Simulation summary

compound & space group & method & magnetic moment [μB/atom] \\
\hline
Sc2B2O & R-3m & r²SCAN & 0.0 \\
FeCo₃Si₈ & Pm-3m, #221 & r²SCAN & 0.0 \\
rock-salt HfN & Fm-3m & r²SCAN & 0.0 \\
Co₃CuSi₈ & Pm-3m, #221 & r²SCAN & 0.0 \\